Computed values

formula & case & method & remark & smallest bond length d(Ti–O) [Å] & max. Ti-O bond distance [Å] & bond length between surface Ti and adsorbate F [Å] \\
\hline
hydroxylated (001) surface of anatase TiO$_2$ with 4.7 terminal OH groups per nm² & surface Ti atom (bonded to 5 O, and to F of the adsorbate; 1.5 Å below the adsorbate-free surface's top heavy atom) beside reacted HF (split into F (on Ti) and H (on O)), θ = 0.78 nm⁻² & r²SCAN+rVV10 & the real surface's full reconstruction is left out; other products may be lower & 1.81 & 2.10 & 2.26 \\